Calculated properties

Formula & System & Theory & Remark & Total spin magnetic moment of the cell [μ_B] & Highest spin magnetic moment among all atomic sites [μ_B] \\
\hline
rock salt BaS & bromine substitutional on sulfur, substituted fraction x = 1/16 & PBE+D3(BJ) & doubtful & 0.000 & 0.000 \\